tetragonal PdAuIn$_{2}$ (space group P4/mmm), (110) surface, 9.4 Å thick layer by r²SCAN+SOC => electronic DOS in a window of about ±0.2 eV centered on the Fermi energy 0.368 states/eV per atom
CaLa3Bi4 (space group Pm-3m), Y substituting for La, 1 in 12 by r2SCAN => lattice parameter along the a axis 6.608 angstrom, ⟨d$_{NN}$⟩ (dopant site, 6-fold coordination) 3.237 angstrom, ΔV$_{atom}$/V$_{atom}$ -0.877 %
orthorhombic AuAl (space group Pnma) by BEEF-vdW (remark: doubtful: it relaxed to a cell whose proportions differ from the given one's by over 8%) => theoretical energy band gap 0.00 eV; vs measured: AuAl (phase not stated): band gap 0 eV (metallic, no gap)
cubic SmH$_{2}$ (space group Fm-3m), (111) surface, 9.4 Å thick layer by PBEsol => z$_{max}$ − z$_{min}$ of the slab's atomic positions 7.944 angstrom, separation of the closest pair of atoms 2.299 angstrom
trigonal PdCo$_{2}$NiGe$_{2}$ (space group P3m1) by HSE06 => theoretical energy band gap 0.00 eV
orthorhombic Al$_{3}$N$_{2}$As (space group Cmc2$_{1}$) by PBEsol => B$_{0}$ 144 GPa
orthorhombic YAu$_{3}$ (space group Pmmn), (001) surface, 10.2 Å thick layer by HSE06 => theoretical energy band gap 0.00 eV
tetragonal Sc$_{2}$ZnGa (space group P4/mmm), Sn incorporated on the Ga sublattice (Sn$_{\mathrm{Ga}}$), substituted fraction x = 1/8 by SOGGA => electronic DOS in a window of about ±0.4 eV centered on the Fermi energy 0.639 states/eV per atom
rhombohedral MgZn$_{6}$Te$_{7}$ (space group R3m), neutral vacant Zn site (Va$_{\mathrm{Zn}}$) (site 6 of 6), relative to the pure elements, supercell of 42 atoms by r²SCAN+SOC (remark: doubtful: it includes the strain energy of another functional's geometry) => defect formation energy 2.49 eV
orthorhombic TiTaW$_{2}$Co$_{12}$ (space group Amm2), Hf incorporated on the W sublattice (Hf$_{\mathrm{W}}$) (site 1 of 2), substituted fraction x = 1/4 by PBEsol => energy of substitution -0.49 eV
rhombohedral Ta$_{6}$Co$_{7}$ (space group R-3m), (10-11) surface, 12.3 Å thick layer by PBEsol => electronic DOS in a window of about ±0.2 eV centered on the Fermi energy 1.275 states/eV per atom
Pt8Sb (space group I4/mmm), (110) surface, 11.9 Å film by HSE06 => work function 5.54 eV
monoclinic BiSbSSeTe (space group Pm) by r²SCAN+D4 => theoretical energy band gap 0.44 eV
rhombohedral CaPtAl$_{2}$ (space group R3m), (11-20) surface, 4.3 Å thick layer by r²SCAN+SOC => work function 2.82 eV
rhombohedral Au$_{5}$Sn (space group R32), Bi incorporated on the Sn sublattice (Bi$_{\mathrm{Sn}}$), substituted fraction x = 1/4 by LDA (remark: doubtful: it includes the strain energy of another functional's geometry) => energy of substitution 0.70 eV
Li2BaGeO4 (space group I-42m), (100) surface, 5.4 Å film by PBEsol => ionisation energy 5.62 eV